Compound, Case, Theory, Remark, Adsorption energy (negative if bound) [eV]
TaBr5 adsorbate on the (101) surface of α-cristobalite SiO2 with a single silanol coverage of 4.9 per nm², 0.61 intact molecules per nm², ωB97M-V//r2SCAN+rVV10, the same calculation in r2SCAN+rVV10 missed its lab check, -1.19